[HSEsol] ScZrNi4Al2 (P-6m2, no. 187) (remark: without LO-TO splitting): highest zone-center phonon frequency = 361 cm⁻¹
[MACE-MPA-0 (machine-learned potential)] SnGe11Si2 (R3m, no. 160) (remark: without LO-TO splitting): highest zone-center phonon frequency = 328 cm⁻¹
[PET-OMAD-S+D3(BJ) (machine-learned potential)] indium(I) bromide (InBr) (Cmcm, no. 63), -4.5% isotropic strain within the (010) plane (remark: without LO-TO splitting): highest zone-center phonon frequency = 104 cm⁻¹
[PET-OMat-S+D3(BJ) (machine-learned potential)] C2H6Br5SeTa (Cmc21, no. 36), 4 GPa (remark: without LO-TO splitting): highest zone-center phonon frequency = 3133 cm⁻¹
[DFT (PBEsol)] LaYScAlO6 (R3, no. 146) (remark: without LO-TO splitting): highest zone-center phonon frequency = 712 cm⁻¹
[PET-OMat-S (machine-learned potential)] Cu2AuSn (P4/mmm, no. 123) (remark: without LO-TO splitting): highest zone-center phonon frequency = 169 cm⁻¹
[r2SCAN+D3(BJ)] monoclinic carbon tetrabromide (C2/c, no. 15), 6 GPa (remark: without LO-TO splitting): highest zone-center phonon frequency = 673 cm⁻¹
[PET-MAD-S 1.6 (machine-learned potential)] NbWGaC (Pm, no. 6) (remark: without LO-TO splitting): highest zone-center phonon frequency = 694 cm⁻¹
[PET-MAD-S 1.6 (machine-learned potential)] Sr2RuAgZn6 (C2/m, no. 12) (remark: without LO-TO splitting): highest zone-center phonon frequency = 302 cm⁻¹
[r2SCAN meta-GGA] rock-salt VN (Fm-3m) (remark: without LO-TO splitting): highest zone-center phonon frequency = 381 cm⁻¹
[EAM (force field)] FeCo3Ni3 (Cm, no. 8) (remark: without LO-TO splitting): highest zone-center phonon frequency = 289 cm⁻¹
[r2SCAN+rVV10] MgCdCl2 (P63/mmc, no. 194) (remark: without LO-TO splitting): highest zone-center phonon frequency = 392 cm⁻¹
[EAM (force field)] AuCu2Ag (I-4m2, no. 119) (remark: without LO-TO splitting): highest zone-center phonon frequency = 191 cm⁻¹
[PET-OMat-S (machine-learned potential)] Ti4Rh4As3P (Pm, no. 6) (remark: without LO-TO splitting): highest zone-center phonon frequency = 379 cm⁻¹
[PET-OMat-S (machine-learned potential)] Ta2PdNiSi4 (Pm) (remark: without LO-TO splitting): highest zone-center phonon frequency = 408 cm⁻¹
[PET-OMat-S+D3(BJ) (machine-learned potential)] KCaHgSb (P-43m, no. 215) (remark: without LO-TO splitting): highest zone-center phonon frequency = 203 cm⁻¹
[rVV10] C24H22N2O4 (P-1, no. 2), 1.5 GPa (remark: without LO-TO splitting): highest zone-center phonon frequency = 3168 cm⁻¹
[EAM (force field)] Au2Al3 (P-3m1, no. 164) (remark: without LO-TO splitting): highest zone-center phonon frequency = 254 cm⁻¹
[EAM (force field)] Pt4Ag3 (R3) (remark: without LO-TO splitting): highest zone-center phonon frequency = 201 cm⁻¹
[PET-OMAD-S (machine-learned potential)] Hg3Se2Te (P31m) (remark: without LO-TO splitting): highest zone-center phonon frequency = 170 cm⁻¹
[HSE06 hybrid DFT] L12 TiPd3 (Pm-3m), -1.2% biaxial strain in the (111) plane (remark: without LO-TO splitting): highest zone-center phonon frequency = 237 cm⁻¹
[PET-OMAD-S (machine-learned potential)] Li2InAlSSe3 (P1, no. 1) (remark: without LO-TO splitting): highest zone-center phonon frequency = 407 cm⁻¹
[Stillinger-Weber (force field)] WMoS3Se, nanosheet (remark: without LO-TO splitting): highest zone-center phonon frequency = 490 cm⁻¹
[optB86b-vdW] PdNiCuSn (Pmmm, no. 47) (remark: without LO-TO splitting): highest zone-center phonon frequency = 225 cm⁻¹